Formula & Case & Method & Remark & ΔE_seg (reference: same defect in bulk NiSi, negative = segregation favored) [eV] \\
\hline
diffusion of the Si vacancy along the (111) twin boundary in MnP-type NiSi & - & DFT-PBEsol & not checked against measurements & -0.55 \\
diffusion of the Si vacancy along the coincidence interface of Pnma NiSi(010) with two sheets of graphene & matched at 4:21 surface cells, rotated by 12.6°, graphene strained by 2.4% and 1% & rev-vdW-DF2 & the same calculation in r2SCAN missed its lab check; an idealized interface & -1.20 \\